Calculations on SiAsN₃ (space group P2₁) with r2SCAN meta-GGA yield a ΔE_f of -0.23 eV per atom.
With r2SCAN+U, we obtain for Li₄Ni₃Ti₅O₁₆ (space group P2₁) (remark: the magnetic order is undecided) a magnetic moment of 0.14 Bohr magnetons per atom.
With the RPA on formation and cohesion (on r2SCAN's orbitals), we obtain for Cu3SI2 (space group Imm2) a compound formation energy from RPA total energies of -0.24 eV per atom and an atomisation energy per atom within the random phase approximation (RPA) of 2.72 eV per atom.
With r2SCAN meta-GGA, we obtain for the (101̄1) Zr₂Fe₃Al surface (space group P6₃/mmc) a surface energy per unit area of 2.30 J/m^2.
Calculations on SrCaTi2Ge2O10 (space group P21) with derived from HSE06, and from the Bethe-Salpeter equation (on r2SCAN's bands, from G0W0's gap), with any spin-orbit correction yield a spin-orbit-corrected transition energy of the lowest dipole-allowed exciton of 4.26 eV.
Calculations on Ce₃Ga (space group Pm3̄m) with r2SCAN meta-GGA yield a bulk elastic modulus of 40 GPa.
With DFT (PBEsol), we obtain for Ti₂Nb₂C₃ (space group R3̄m) a computed band-gap energy of 0.00 eV.
With anisotropic Eliashberg theory in r2SCAN, we obtain for ScHf₅N₆ (space group C2/m) a Tc within anisotropic Migdal-Eliashberg theory at the r2SCAN level of 7.6 K.
With the spin-polarised Bethe-Salpeter equation (on G0W0's levels from HSE06), we obtain for Cr₂TeO₆ (space group P4₂/mnm) a lowest d-d exciton energy (BSE) of 1.94 eV.
Calculations on Mg₂ZnTe₃ (space group Cc) with r2SCAN, quasi-harmonic to first order yield a mean linear thermal expansion coefficient at 300 K from r2SCAN of 6.8 10⁻⁶/K, a mean linear CTE (300–1000 K, r2SCAN) of 7.3 10⁻⁶/K, an average Grüneisen parameter at 300 K (r2SCAN) of 0.67 and a (∂P/∂T)_V at 300 K (r2SCAN) of 0.82 MPa/K.
Calculations on Cu₂BeGeSe₄ (space group I4̄) with r2SCAN meta-GGA yield a theoretical density of 5.38 g/cm³, a decomposition energy ΔE_d (compound minus competing phases) of 8 meV/atom and an E_coh of 3.65 eV per atom.
Calculations on L12 Mn₃Ir with r2SCAN meta-GGA yield a volume per atom of 13.9 A^3/atom.
Calculations on ZnMnTi₂O₆ (space group R3) (start: HSE06) with spin-polarised G0W0@HSE06 (with r2SCAN+U's spin-orbit coupling added) yield a fundamental gap from one-shot GW on top of HSE06 including spin–orbit effects of 4.11 eV, a conduction band edge spin splitting (HSE06+G0W0 with SOC) of 0.00 eV and an E(lowest empty d) − E_CBM (G₀W₀/HSE06 + SOC) of 0.00 eV.
Calculations on Fe2GeO4 (space group Fd-3m) with r2SCAN meta-GGA yield a min ω_opt(Γ) of 121 1/cm.
With r2SCAN meta-GGA, we obtain for the (0001) LiPd₆In₈ surface (space group R3̄) an electron work function of 4.22 eV.
Calculations on the (103) AgBS₂ surface (space group I4̄2d) with r2SCAN meta-GGA yield a surface energy per unit area of 0.34 J/m^2.